DFT results

Calculations on the reaction SiCl3* → SiCl2* + Cl* (decomposition of an adsorbed fragment; the group's Cl moves to a surface Ge atom that is two bonds from its site, and its Si atom bonds to a surface Ge atom that is two bonds from its site) at the two atoms of one dimer (Ge-SiCl3 and Ge-Cl) on Ge(001)-(2×1) with no spectator adsorbates around the reaction site (2.56 nm² cell) with RPBE//r2SCAN+rVV10 (remark: r2SCAN+rVV10 missed its lab check on barriers; a state with two lone dangling bonds may have a lower, spin-polarized form; the saddle may be that of another motion) yield a highest minimum-to-saddle barrier of 1.16 eV and a reverse barrier (largest rise from a minimum to a saddle) of 0.52 eV. Calculations on the reaction O-H* + Mn(MeCp)(CO)3 → O-Mn(CO)3* + MeCpH (first ligand exchange) on α-cristobalite SiO2(101) with 4.9 single silanols per nm² (1.63 nm² cell) with HSE06-D3(BJ)//r2SCAN+rVV10 (remark: r2SCAN+rVV10 missed its lab check on barriers; a higher saddle may lie on the way) yield an activation barrier relative to the adsorbed state of 2.19 eV, a transition-state energy relative to the separated reactants of 1.37 eV, a reverse reaction barrier relative to the adsorbed product state of 0.34 eV and an Ea,overall incl. desorption (largest energy increase from any state to a later one) of 2.45 eV. Calculations on the etch step Br2(g) → Br (on a further Si) + Br (on the site's own Si), with the surface's Si-Si parted, and Si-H formed (the first reaction of Br2 near the Si-H end group's bond of (*Si)(*SiH)2SiH) on Si(110) with a single hydrogen atom chemisorbed on each first-layer silicon atom (1.25 nm² cell) with HSE06-D3(BJ)//r2SCAN+rVV10 (remark: r2SCAN+rVV10 missed its lab check on barriers; a lower path may exist; another bond may react more easily) yield an activation barrier relative to the adsorbed reactants of 0.96 eV, a transition-state energy relative to the separated reactants of 0.66 eV and an activation energy of the reverse reaction of 1.16 eV. With r2SCAN+rVV10, we obtain for the etch step (*N)2(*NH)SiBr + H2O(g) → (*N)2(*NH)Si(OH) + HBr(g) (H2O replacing Br) on β-Si3N4(0001) with 6.0 NH2 and 6.0 NH per nm² (1.50 nm² cell) (remark: this method missed its lab check on barriers; the saddle may be that of another motion) an activation barrier relative to the adsorbed reactants of 1.51 eV, a transition-state energy relative to the separated reactants of 0.96 eV and an activation energy of the reverse reaction starting from the adsorbed products of 1.42 eV.